crystal & space group & functional & remark & ΔE$_{mix}$ vs. Pbca PdSe$_{2}$ and Pbca PtSe$_{2}$ [meV/atom] \\
\hline
rhombohedral Pd$_{3}$PtSe$_{8}$ & #148 & DFT (LDA) & doubtful: it includes the strain energy of another functional's geometry & -2.376 \\